Calculated properties

## solid Cr(C4H7)(C5H5)(CO)2 (C4H7 has SMILES C=C([CH2-])C), molecular crystal, space group P21/c, 4 formula units per primitive cell
rev-vdW-DF2 results
average chromium–carbon bond length: 2.120 Å
shortest intermolecular O···H distance: 2.34 Å
shortest intermolecular C···H distance: 2.72 Å
shortest intermolecular C···C distance: 3.34 Å